Calculated properties

KNaAu2Se2 [Amm2] | vdW-DF | hole effective mass (harmonic mean over directions) 0.927 m_e
YSc<sub>2</sub>InN<sub>4</sub> [I4/mmm] | r²SCAN (remark: doubtful) | hole effective mass (harmonic mean over directions) 0.536 m_e